an O vacancy in amorphous In-Ga-Zn oxide (In:Ga:Zn = 1:2:1), Fermi level at the conduction band minimum, against ½O2 by HSE06 (remark: a learned potential made the glass; not checked against measurements) => inter-sample standard deviation of the defect formation energy at its most stable site, charge +2 0.29 eV, inter-sample standard deviation of the defect formation energy at its most stable site, charge 0 0.13 eV
interstitial H in amorphous InGaZnO4, Fermi level at the conduction band minimum, against ½H2 by HISS (remark: a learned potential made the glass; not checked against measurements) => inter-sample standard deviation of the defect formation energy at its most stable site, charge +1 0.19 eV, sample-to-sample standard deviation of the defect formation energy at the lowest-energy site (q = -1, only hydride configurations counted at q = -1) 0.17 eV
oxygen vacancy in amorphous mixed In–Zn oxide, metal ratio In:Zn = 5:1, E_F = E_CBM, μ = ½E(O2) by HSE06 (relaxed in HSE06) (remark: a learned potential made the glass; not checked against measurements) => inter-sample standard deviation of the defect formation energy at its most stable site, charge +2 0.15 eV, inter-sample standard deviation of the defect formation energy at its most stable site, charge 0 0.28 eV